Computed values

| Crystal | Symmetry | System | Method | Remark | Result | observed |
|---|---|---|---|---|---|---|
| Mg6S3Se2Te | R3m | - | r2SCAN | - | effective mass of electrons 0.25 m0 | - |
| In2SnBr4 | C2/m | - | PBEsol | doubtful | orientationally averaged effective hole mass (harmonic average) 0.733 m0 | - |
| LiCuAl2Se2S2 | C2 | - | HSE06 | - | calculated direct gap E_g,dir 3.358 eV; orientationally averaged effective hole mass (harmonic average) 1.102 m0 | - |
| TaMo2Si2C5 | P3m1 | - | LDA | - | average DOS within approximately ±0.2 eV of the Fermi level 0.551 states/eV per atom | - |
| AgCNSe | Pnnm | on the lattice of AgCNS | HSE06 | - | calculated E_gap 3.1 eV | - |
| WCoNi6 | P4/mmm | - | PBEsol | without LO-TO splitting | highest Γ-point phonon frequency 273 cm-1 | - |
| HfSn2O6 | P-31m | - | evGW0@PBEsol | - | calculated direct gap E_g,dir 4.783 eV | - |
| Hf2TaFe4Ge4 | Immm | - | PBEsol+DMFT | - | largest persistent d-electron local moment in the paramagnet 0.571 Bohr magnetons; largest instantaneous d-shell magnetic moment 1.808 Bohr magnetons; quasi-particle mass in units of the bare band mass 1.593 | - |
| V3S2Te4 | P3m1 | on the lattice of Nb3S2Te4 | rev-vdW-DF2 | - | average DOS within approximately ±0.2 eV of the Fermi level 0.643 states/eV per atom; spin polarization near the Fermi level 7.69 %; maximum local spin moment 1.142 Bohr magnetons | - |
| K2SeCl4I2 | I4/mmm | - | LDA | - | calculated direct gap E_g,dir 1.583 eV | - |
| BaAuNiF6 | C2 | - | HLE16 | - | maximum local spin moment 1.617 Bohr magnetons | - |
| Sn3S2Te | Immm | - | r2SCAN-L | - | atomic volume 27 Å^3/atom | - |
| SeO2 | Pmc21 | +1.5% biaxial strain in the (100) plane | r2SCAN+D3(BJ) | - | photon energy at which the absorption coefficient reaches 10 μm⁻¹ 4.466 eV; R at 589 nm 13.27 %; 589 nm refractive index 2.146; imaginary refractive index (589 nm) 0.000; 193 nm refractive index 2.209; imaginary refractive index (193 nm) 1.353 | unstrained SeO2 (P42/mbc): refractive index = 1.76 (at 589 nm) |
| U3Si2C2 | I4/mmm | - | PBEsol+SOC | - | average DOS within approximately ±0.2 eV of the Fermi level 1.904 states/eV per atom; maximum local spin moment 1.081 Bohr magnetons; maximum on-site orbital magnetic moment (absolute value) 0.588 Bohr magnetons | - |
| Cr3Pd7 | C2/m | no spin | LDA | - | average DOS within approximately ±0.4 eV of the Fermi level 1.343 states/eV per atom | - |
| W2S3Se | Cm | -1.2% biaxial strain in the (100) plane | GFN1-xTB (tight binding) | doubtful: it relaxed to a cell whose proportions differ from the given one's by over 8% | atomic volume 17 Å^3/atom | - |
| Zr2Ta5 | I4/mmm | - | GAM | - | atomic volume 20 Å^3/atom | - |
| Sr2PdLiAs2 | P-6m2 | +1% uniaxial strain along [010] | PBEsol | - | atomic volume 23 Å^3/atom | - |
| K6GaBAs4 | C2 | - | r2SCAN | - | effective mass of electrons 0.38 m0 | - |
| HfRh5 | Cmmm | -1.5% biaxial strain in the (100) plane | vdW-DF-cx | - | average DOS within approximately ±0.2 eV of the Fermi level 1.139 states/eV per atom | - |
| Mg3Pb3Se2Te4 | P3m1 | - | HSE06 | - | calculated E_gap 0.9 eV | - |
| CsPo | F-43m | - | r2SCAN+SOC | doubtful: it includes the strain energy of another functional's geometry | ΔE_f -0.4 eV/atom | - |
| V3Rh3Co2 | Immm | - | PET-OMat-S (machine-learned potential) | - | lowest optical phonon frequency at Γ (imaginary shown as negative) 75.96 cm-1 | - |
| CoTeCl | P-1 | on the lattice of CoSeCl | HSE06 | - | calculated E_gap 1.4 eV | - |
| FeAu2In | Pmmm | -1.5% uniaxial strain along [100] | r2SCAN | - | magnetization M 0.0 μB/atom | - |
| Mo5Co | C2/m | - | r2SCAN+rVV10 | - | average DOS within approximately ±0.2 eV of the Fermi level 0.834 states/eV per atom | - |
| Ag3ZrSe4 | Amm2 | - | HSE06 | doubtful: it includes the strain energy of another functional's geometry | relative energy E_rel (reference: Fmm2 ordering) 18.34 meV atom⁻¹ | - |
| C5H6N2S5 | P-1 | - | evGW@r2SCAN | - | calculated E_gap 3.5 eV | - |
| C52H32N6 | P-1 | at 1 GPa | HSE06+D3(BJ) | doubtful: the cell isn't fully relaxed | calculated direct gap E_g,dir 2.314 eV | - |
| NiAg8In5 | Amm2 | - | PBEsol | - | average DOS within approximately ±0.4 eV of the Fermi level 0.337 states/eV per atom | - |
| orthorhombic Sb2Se3 | Pnma | - | vdW-DF3-opt2 | - | ΔE_f -0.3 eV/atom | formation enthalpy = -127.7 kJ/mol (298 K) |
| MnNi5 | Imm2 | on the lattice of MnPd5 | r2SCAN | - | average DOS within approximately ±0.4 eV of the Fermi level 1.153 states/eV per atom; spin polarization near the Fermi level -68.83 %; maximum local spin moment 4.555 Bohr magnetons | - |